Simulation summary

According to binary-encounter-Bethe (BEB) theory on Hartree-Fock orbitals with an ωB97M-V threshold, gaseous CFCl2Br (name: bromodichlorofluoromethane) (remark: not checked against measurements) has a total cross section for ionization by electron impact at 100 eV of 11.5 Å², a total cross section for ionization by electron impact at 200 eV of 9.21 Å², a total cross section for ionization by electron impact at 500 eV of 5.44 Å² and a total cross section for ionization by electron impact at 1000 eV of 3.31 Å². According to binary-encounter-Bethe (BEB) theory on Hartree-Fock orbitals with an ωB97M-V threshold, gaseous AlH2(OtBu) (name: (tert-butoxo)dihydridoaluminium) (remark: not checked against measurements) has a total cross section for ionization by electron impact at 100 eV of 14.9 Å², a total cross section for ionization by electron impact at 200 eV of 11.9 Å², a total cross section for ionization by electron impact at 500 eV of 6.95 Å² and a total cross section for ionization by electron impact at 1000 eV of 4.21 Å². According to binary-encounter-Bethe (BEB) theory on Hartree-Fock orbitals with an ωB97M-V threshold, gaseous SnO(OH)2 (name: dihydroxooxotin) (remark: not checked against measurements) has a total cross section for ionization by electron impact at 100 eV of 8.16 Å², a total cross section for ionization by electron impact at 200 eV of 6.87 Å², a total cross section for ionization by electron impact at 500 eV of 4.22 Å² and a total cross section for ionization by electron impact at 1000 eV of 2.60 Å². According to binary-encounter-Bethe (BEB) theory on Hartree-Fock orbitals with an ωB97M-V threshold, gaseous H2S (name: hydrogen sulfide) (remark: not checked against measurements) has a total cross section for ionization by electron impact at 100 eV of 4.19 Å², a total cross section for ionization by electron impact at 200 eV of 3.13 Å², a total cross section for ionization by electron impact at 500 eV of 1.75 Å² and a total cross section for ionization by electron impact at 1000 eV of 1.04 Å². At the binary-encounter-Bethe (BEB) theory on Hartree-Fock orbitals with an ωB97M-V threshold level, gaseous ScCl3(AsH3) (name: (arsine)trichloroscandium) (remark: not checked against measurements; Hartree-Fock's electronic state may differ from DFT's) shows a total cross section for ionization by electron impact at 100 eV of 16.4 Å², a total cross section for ionization by electron impact at 200 eV of 12.6 Å², a total cross section for ionization by electron impact at 500 eV of 7.20 Å² and a total cross section for ionization by electron impact at 1000 eV of 4.32 Å². According to binary-encounter-Bethe (BEB) theory on Hartree-Fock orbitals with an ωB97M-V threshold, gaseous AsOCl2 (name: dichlorooxoarsenic) (remark: not checked against measurements; its ionization threshold is unsure) has a total cross section for ionization by electron impact at 100 eV of 9.71 Å², a total cross section for ionization by electron impact at 200 eV of 7.71 Å², a total cross section for ionization by electron impact at 500 eV of 4.52 Å² and a total cross section for ionization by electron impact at 1000 eV of 2.73 Å². According to binary-encounter-Bethe (BEB) theory on Hartree-Fock orbitals with an ωB97M-V threshold, gaseous PF2Cl (name: chlorodifluorophosphine) (remark: not checked against measurements) has a total cross section for ionization by electron impact at 100 eV of 7.20 Å², a total cross section for ionization by electron impact at 200 eV of 6.09 Å², a total cross section for ionization by electron impact at 500 eV of 3.78 Å² and a total cross section for ionization by electron impact at 1000 eV of 2.34 Å². According to binary-encounter-Bethe (BEB) theory on Hartree-Fock orbitals with an ωB97M-V threshold, gaseous MoO2Cl(OH) (name: chloro(hydroxo)dioxomolybdenum) (remark: not checked against measurements; Hartree-Fock's electronic state may differ from DFT's) has a total cross section for ionization by electron impact at 100 eV of 10.5 Å², a total cross section for ionization by electron impact at 200 eV of 8.97 Å², a total cross section for ionization by electron impact at 500 eV of 5.57 Å² and a total cross section for ionization by electron impact at 1000 eV of 3.45 Å². At the binary-encounter-Bethe (BEB) theory on Hartree-Fock orbitals with an ωB97M-V threshold level, gaseous PFBr2 (name: dibromofluorophosphine) (remark: not checked against measurements) shows a total cross section for ionization by electron impact at 100 eV of 10.7 Å², a total cross section for ionization by electron impact at 200 eV of 8.35 Å², a total cross section for ionization by electron impact at 500 eV of 4.84 Å² and a total cross section for ionization by electron impact at 1000 eV of 2.92 Å². At the binary-encounter-Bethe (BEB) theory on Hartree-Fock orbitals with an ωB97M-V threshold level, gaseous PClBr2 (name: dibromochlorophosphine) (remark: not checked against measurements) shows a total cross section for ionization by electron impact at 100 eV of 12.9 Å², a total cross section for ionization by electron impact at 200 eV of 9.75 Å², a total cross section for ionization by electron impact at 500 eV of 5.48 Å² and a total cross section for ionization by electron impact at 1000 eV of 3.26 Å². At the binary-encounter-Bethe (BEB) theory on Hartree-Fock orbitals with an ωB97M-V threshold level, gaseous CS (name: carbon monosulfide) (remark: not checked against measurements) shows a total cross section for ionization by electron impact at 100 eV of 5.03 Å², a total cross section for ionization by electron impact at 200 eV of 3.83 Å², a total cross section for ionization by electron impact at 500 eV of 2.17 Å² and a total cross section for ionization by electron impact at 1000 eV of 1.30 Å². At the binary-encounter-Bethe (BEB) theory on Hartree-Fock orbitals with an ωB97M-V threshold level, gaseous SbO(OH)2 (name: dihydroxooxoantimony) (remark: not checked against measurements) shows a total cross section for ionization by electron impact at 100 eV of 8.11 Å², a total cross section for ionization by electron impact at 200 eV of 6.82 Å², a total cross section for ionization by electron impact at 500 eV of 4.19 Å² and a total cross section for ionization by electron impact at 1000 eV of 2.59 Å².